Simulation summary

Calculations on the reaction Ru(CH2CHCHCH2)(PhEt)* → Ru(CH2CHCHCH2)* + PhEt* on Ru(0001) precovered with 7.5 O per nm² (1.59 nm² cell, PhEt: ethylbenzene) with harmonic transition-state theory on optB88-vdW//rev-vdW-DF2 (remark: the same calculation in rev-vdW-DF2 missed its lab check on clean surfaces' barriers; the saddle is mainly another motion than the bond's breaking; may be too fast, as any rise to the separated fragments isn't counted) yield a log10(reaction probability per collision from the gas) at 300 °C, site blocking by the layer ignored of 0.0.